Calculated properties

compound; case; functional; remark; Na–C distance (6th to 7th nearest C atoms) [Å]; bond-stretching force constant k between Na and its 6th through 7th closest C atoms [eV/Å²]; Na–C distance (8th to 9th nearest C atoms) [Å]; bond-stretching force constant k between Na and its 8th through 9th closest C atoms [eV/Å²]
cubic diamond (carbon); interstitial Na (Naᵢ), net charge -1 e; hybrid DFT (HSE06); from a small supercell, whose images affect the defect strongly; 1.89; 15.6; 1.93; 13.6